crystal & functional & log10 of the forward rate constant in s⁻¹ at 200 °C & log10 of the forward rate constant in s⁻¹ at 300 °C & log10 of the forward rate constant in s⁻¹ at 400 °C & log10 of the site-normalized backward rate constant in s⁻¹ at unit coverages, 300 °C \\
\hline
the reaction CHCH2OH* → CCH2OH* + H* on Ir(111) & harmonic transition-state theory on RPBE//rev-vdW-DF2 & 10.6 & 11.0 & 11.3 & 3.6 \\